Formula  Case  Theory  Remark  Quadrupole coupling C_Q of ¹⁷O [MHz]
low-density a-InGaZnO4 (ρ = 5.53 g/cm³)  O atom (bonded to 3 In and 1 Ga at 1.93 to 2.43 Å), defect-free, quenched sample 4  HSE06 on r2SCAN geometries  such values missed their lab check; a learned potential made the glass  2.96